Task: estimate the DFT (PBEsol) result for CoPtGeSi(100) (No. 4) (8.9 Å thick layer).
Answer: work function 4.69 eV

Task: estimate the AM05 result for Si_Ga in GaAlO3 (No. 148) (1/8 substitution) (remark: doubtful: it includes the strain energy of another functional's geometry).
Answer: substitution energy 0.92 eV